First-principles data

Mg3 Se4 Zn1 in P-43m / r2SCAN meta-GGA / fixed-lattice dE_CBM/dT at room temperature -0.28 meV/K / fixed-lattice zero-point renormalisation of the conduction band edge -46 meV / conduction band edge shift at room temperature (fixed lattice) -108 meV
Ca1 O6 Te2 Zn1 in C2/c / r²SCAN and r²SCAN+rVV10 / ε∞ 3.42 / phonon contribution to the static permittivity 5.56 / refractive index 1.85 / optical birefringence 0.093 / normal-incidence reflectance below the band gap 0.089 / electronic polarizability 18.0 Å³ per formula unit
Ag6 F12 Sn1 in R-3 / r2SCAN meta-GGA / theoretical band gap including spin-orbit coupling 0.00 eV
TlAgI2 in I4/mcm, electrons / r²SCAN + spin-orbit coupling / Seebeck coefficient at room temperature and a carrier concentration of 1e+18 cm⁻³ -416 μV/K / Seebeck coefficient at room temperature and a carrier concentration of 1e+19 cm⁻³ -224 μV/K / Seebeck coefficient at room temperature and a carrier concentration of 1e+20 cm⁻³ -76 μV/K
N1 O4 Y1 in Pcca / r²SCAN+rVV10 / atomic volume 11.4 A^3/atom
Mg1 N4 W1 Zn2 in I-42m / r2SCAN meta-GGA / highest lattice vibrational frequency 901 cm⁻¹ / first moment of the normalized phonon density of states 386 cm⁻¹ / ΘD from the first moment of the phonon DOS 740 K / largest gap in the phonon spectrum 133 cm⁻¹ / ZPE 71.8 meV per atom / isochoric specific heat capacity (298 K) 0.372 J/(g K)
Co2 Mg1 O8 V2 in C2/m, temp. 600 K / r²SCAN+U / phonon thermal conductivity along the a axis 3.8 W m⁻¹ K⁻¹ / κ_lat (b axis) 3.4 W m⁻¹ K⁻¹ / κL along c 4.0 W m⁻¹ K⁻¹
defect chalcopyrite HgGa2Se4 in I-4, electrons / r²SCAN + spin-orbit coupling / Seebeck coefficient at room temperature and a carrier concentration of 1e+18 cm⁻³ -252 μV/K / Seebeck coefficient at room temperature and a carrier concentration of 1e+19 cm⁻³ -93 μV/K / Seebeck coefficient at room temperature and a carrier concentration of 1e+20 cm⁻³ -26 μV/K
Co1 Mn3 O8 in R-3m / r²SCAN+U+rVV10 and HSE06 / ε∞ 6.89 / phonon contribution to the static permittivity 6.67 / refractive index 2.62 / optical birefringence 1.212 / normal-incidence reflectance below the band gap 0.201 / electronic polarizability 19.6 Å³ per formula unit
Ba1 Mo2 O12 P3 in R-3c / r²SCAN+U (remark: In frozen waves, with the same functional and other k-points, the mode nearest to the one at 718i cm⁻¹ lies at 791i, so that frequency is doubtful; In frozen waves, with the same functional and other k-points, the mode nearest to the one at 571i cm⁻¹ lies at 523i, so that frequency is doubtful) / K 123 GPa
Al5 Ba5 Pb1 in P-6m2 / r2SCAN meta-GGA / frequency-pressure slope of the highest phonon mode 11.3 cm-1/GPa / −d ln ω_max/d ln V 1.14 / γ_min for phonon modes with ω ≥ 50 cm-1 0.89 / K 31 GPa
ZnS in P3m1 / r2SCAN meta-GGA / elastic stiffness C11 133 GPa / elastic stiffness C12 57.0 GPa / elastic stiffness C13 45.4 GPa / elastic stiffness C33 147 GPa / elastic stiffness C44 30.6 GPa / elastic stiffness C14 -9.9 GPa